DFT results

[r2SCAN+rVV10] freestanding HfO2 membrane with (100) faces and 8 cation layers, derived from the tetragonal P42/nmc polymorph, indexed on a 3.6 × 3.6 × 5.2 Å cell, 2×1 cell, bare (remark: not checked against measurements; it may have no barrier to the lower form; only metastable): average cation Bader charge in cation layer 7 (counted from the surface with the higher vacuum level) = 2.64 e, average cation Bader charge in cation layer 8 (counted from the surface with the higher vacuum level) = 2.61 e
[r2SCAN+rVV10] free-standing Hf0.5Zr0.5O2 slab (parent phase: non-polar orthorhombic Pbcn, orientation: (101), cation layers: 8), indexed on a 4.9 × 5.7 × 5.2 Å cell, Hf and Zr in alternate planes, with 2 H2O taken up on each face per 41 Å² cell (remark: not checked against measurements; it may have no barrier to the lower form; sensitive to the arrangement of H; only metastable): average cation Bader charge in cation layer 7 (counted from the surface with the higher vacuum level) = 2.69 e, average cation Bader charge in cation layer 8 (counted from the surface with the higher vacuum level) = 2.65 e